Simulation summary

gaseous PH(NEtMe)2 (name: bis(ethylmethylamino)phosphine) was studied in binary-encounter-Bethe (BEB) theory on G0W0 levels//ωB97X-D3(BJ) (remark: not checked against measurements), where its electron energy E$_{max}$ at peak ionization cross section equals 72 eV. The band of the antisymmetric C-H stretch of CH3 bonded to N (the highest in wavenumber of 3 such; 2 modes per cell) at the reacting site after the step N-H* + Hf(NMe2)4 → N-Hf(NMe2)3* + HNMe2 on amorphous Si$_3$N$_4$ with 4.3 NH$_2$/nm² and 4.3 NH/nm² (supercell cross-section 1.2 nm²) was studied in rev-vdW-DF2 (remark: one small patch, and a learned potential made the glass; the product may have lower forms), where its mean internuclear distance r of the bonds taking part in the stretch equals 1.099 angstrom. Within rev-vdW-DF2, the band of the antisymmetric N-C stretch of CH3 bonded to N (mixed with the rock of CH3 bonded to N; the lower in wavenumber of 2 such; 2 modes per cell) at the reacting site after the step Ta(NMe2)5 → Ta(NMe2)4* + NMe2* on adsorbate-free Ru(0001) (supercell cross-section 1.0 nm²) (remark: not checked against measurements; the product may have lower forms) is found to have an infrared band strength per cell for out-of-plane polarisation of 0.1 km/mol. Within HSE06 on r²SCAN geometries, an In atom (bonded to 5 O and 1 H; to 6 O without the defect; 2.09 Å from the defect) at an O vacancy holding one H (charge -1; as H on metal; the missing O was bonded to 3 In and 1 Zn; nearest metals In at 2.0 Å, In at 2.0 Å, Zn at 2.3 Å, In at 2.5 Å and In at 3.7 Å) in amorphous mixed oxide of indium, gallium and zinc in the atomic proportions 5:1:3 (remark: such values missed their lab check, which had only other elements; a learned potential made the glass; it may ionize in a larger cell; metals trap two of the electrons, and in HSE06 such forms are almost never as stable as charge +1) is found to have a C_Q(¹¹⁵In) of -142 MHz.